Calculated properties

Within r²SCAN, L12 Pt3Pd ([110]–[001] shear strain: +2.4%) (remark: doubtful) is found to have an average band velocity magnitude at E_F of 2.913 10⁵ m/s.
orthorhombic CuPt (space group #65) was studied in PBEsol, where its average band velocity magnitude at E_F equals 7.148 10⁵ m/s.
Within AM05, orthorhombic ScCu (space group #63) (remark: doubtful) is found to have an average band velocity magnitude at E_F of 2.586 10⁵ m/s.
Within PBEsol, hexagonal AuPt (space group #187) is found to have an average band velocity magnitude at E_F of 7.205 10⁵ m/s.
Within LDA, TbGaAs (space group P-6m2) is found to have an average band velocity magnitude at E_F of 1.389 10⁵ m/s, a near-E_F spin polarization of -75.02 % and a largest local magnetic moment (spin contribution) of 6.424 μ_B.
Within r²SCAN, cubic Hf (space group #225) (remark: doubtful) is found to have an average band velocity magnitude at E_F of 4.514 10⁵ m/s.
Within LDA (VWN), tetragonal GaYN2 (space group #123) is found to have an average band velocity magnitude at E_F of 3.335 10⁵ m/s.
Within r²SCAN, TaSiCSn (space group Pmm2) (-1% uniaxial strain along [001]) (remark: doubtful) is found to have an average band velocity magnitude at E_F of 3.137 10⁵ m/s.
Within PBE+SOC, L10 CuAu (space group #123) (+1% biaxial strain in (001), no Poisson relaxation) (remark: doubtful) is found to have an average band velocity magnitude at E_F of 9.086 10⁵ m/s.
cubic FeNi (space group #221) was studied in PBEsol (remark: doubtful), where its average band velocity magnitude at E_F equals 2.370 10⁵ m/s.
Within MS2, L12 Ni3Ge (space group Pm-3m) is found to have an average band velocity magnitude at E_F of 1.757 10⁵ m/s.
Within PBEsol, trigonal AlCuAg2 (space group #156) (remark: doubtful) is found to have an average band velocity magnitude at E_F of 9.290 10⁵ m/s.